Calculated properties

Crystal  System  Functional  Remark  Binding-energy shift of the Mo 3d photoemission peak from its position in the defect-free material [eV]
2H-molybdenum disulphide  N on the S site complexed with C on the S site, 2H polytype, at the measured lattice, charge -1, atom: Mo with 1 C at 2.02 Å, 1 N at 2.04 Å and 4 S at 2.38 to 2.39 Å, 2.0 Å from the defect  PBEsol ΔSCF on r²SCAN geometries  such values missed their lab check, which had only other elements  -0.55